Calculated properties

We ran r2SCAN on VNi5Zn2 [I4/mmm] and found that its V-site V$_{zz}$ is -0.43 ×10²¹ V/m², its asymmetry parameter η of the V EFG tensor is 0.00, its V NQCC (absolute value) is 0.537 MHz, its highest nuclear quadrupole resonance frequency of vanadium is 0.115 MHz, its Zn-site V$_{zz}$ is -2.50 ×10²¹ V/m² and its asymmetry parameter η of the Zn EFG tensor is 0.00.
When Cu1 La1 O3 [No. 57] is calculated with r2SCAN, the elastic modulus c$_{44}$ is 58.1 GPa, the elastic modulus c$_{55}$ is 42.2 GPa and the elastic modulus c$_{66}$ is 51.7 GPa.
We ran r²SCAN+rVV10 on Au1 Ba1 Sr1 [No. 156] and found that its 5p-projected electron count per Ba site in the occupied bands is 6.0, its occupied Ba 5p band centre relative to E$_F$ is -14.48 eV, its 5d-projected electron count per Au site in the occupied bands is 9.9 and its occupied Au 5d band centre relative to E$_F$ is -4.94 eV.
We ran r2SCAN on Al1 Rh1 Ti2 [No. 139] and found that its real part of the dielectric function at 633 nm is 2.1 and its optical dielectric constant (imaginary part, 633 nm) is 19.
When BaZrGe2O7 [C2] is calculated with r2SCAN, the Zr NQCC (absolute value) is 31.4 MHz, the highest nuclear quadrupole resonance frequency of zirconium is 9.39 MHz, the Ge-site V$_{zz}$ is -7.15 ×10²¹ V/m², the asymmetry parameter η of the Ge EFG tensor is 0.91, the Ge NQCC (absolute value) is 33.9 MHz and the highest nuclear quadrupole resonance frequency of germanium is 5.25 MHz.
We ran r2SCAN on As2 Au1 Sb1 [No. 12] and found that its mean atomic volume is 23 Å³ per atom.
When La2RhAg2 [C2/m] is calculated with r2SCAN, the formation energy from the elements is -0.4 eV atom⁻¹.
We ran r2SCAN on Y3WB7 [Cmcm] and found that its average Y Bader charge is 1.64 e, its average W Bader charge is 0.85 e and its average B Bader charge is -0.82 e.
When B11 Ta8 [No. 44] is calculated with r2SCAN, the average QTAIM atomic volume of Ta is 12.3 Å^3 and the average QTAIM atomic volume of B is 8.9 Å^3.
We ran HSE06 on C$_{15}$H$_{19}$ClN$_2$OS [No. 2] and found that its theoretical E$_g$^dir is 3.62 eV and its theoretical E$_{gap}$ with SO coupling is 3.59 eV.
When ordered Ta$_{0.5}$Nb$_{2.5}$Ru [No. 139] is calculated with r2SCAN, the elastic shear modulus is 84.6 GPa, the modulus of elasticity in tension is 225 GPa, the ν is 0.33, the density is 10.5 g/cc, the modulus of hydrostatic compression is 219 GPa and the universal anisotropy is 0.58.
We ran r2SCAN on Mg4NiAg3 [P4/mmm] and found that its color coordinate L* is 86, its CIE 1976 a* coordinate is 0.00, its b* coordinate in CIELAB colour space is -7 and its metric chroma C*$_{ab}$ is 7.